{"formula": "BaPbBO3Br", "sg": "P3", "case": "biaxially strained by +2.4% in the (0001) plane", "xc": "DFT-LDA", "mean clamped-ion dielectric constant": 3.361, "long-wavelength index of refraction (isotropic average)": 1.833, "linear birefringence (e-ray index minus o-ray index)": -0.043}
{"formula": "Mg3Te2S", "sg": "Cc", "case": "at a pressure of 1.5 GPa", "xc": "r2SCAN+D3(BJ)-ATM", "mean clamped-ion dielectric constant": 4.722, "long-wavelength index of refraction (isotropic average)": 2.173}
{"formula": "ScSb2InO6", "sg": "R3", "xc": "DFT (PBEsol)", "mean clamped-ion dielectric constant": 4.906, "long-wavelength index of refraction (isotropic average)": 2.215, "linear birefringence (e-ray index minus o-ray index)": -0.109}
{"formula": "tin niobate", "sg": "C2/c", "case": "biaxially strained by -1.5% in the (001) plane", "xc": "r2SCAN+D3(BJ)-ATM", "mean clamped-ion dielectric constant": 6.298, "long-wavelength index of refraction (isotropic average)": 2.510}